[r²SCAN+rVV10] ferroelectric o-phase (Pca21) ZrO2 (001) layer between two grounded W (110) contacts, 8 cation planes thick, bcc W strained to fit the film, abrupt single-domain model, polarization counted from cubic fluorite, with 1 O removed for each outermost cation at its top interface, polarized away from the top interface, planes counted from the interface that the polarization points away from (remark: not checked against measurements): mean QTAIM charge of the cations in cation plane 7 = 2.67 e, mean QTAIM charge of the cations in cation plane 8 = 2.28 e
[r²SCAN+rVV10] short-circuited Al(111)/wurtzite Al0.67Sc0.33N(0001)/Al(111) capacitor, 8 cation planes thick, ordered alloy with zigzag chains of the rarer cation, fcc Al strained to fit the film, abrupt single-domain model, polarized from bottom to top, with one N vacancy in the layer of cation plane 6 from the bottom, one per 55 Å², neutral cell, planes counted from the interface that the polarization points away from (remark: not checked against measurements; an electrode reconstructed): mean QTAIM charge of the cations in cation plane 7 = 2.22 e, mean QTAIM charge of the cations in cation plane 8 = 2.01 e
[r²SCAN+rVV10] shorted metal-ferroelectric-metal structure of Pca2_1 HfO2(001) with Ti-terminated TiN(111) as top and bottom electrodes, 8 cation planes thick, rock-salt TiN strained to fit the film, abrupt single-domain model, polarization counted from cubic fluorite, with 1/2 O added and 1/2 H added for each outermost cation at its top interface, polarized away from the top interface, planes counted from the interface that the polarization points away from (remark: not checked against measurements): mean QTAIM charge of the cations in cation plane 7 = 2.64 e, mean QTAIM charge of the cations in cation plane 8 = 1.89 e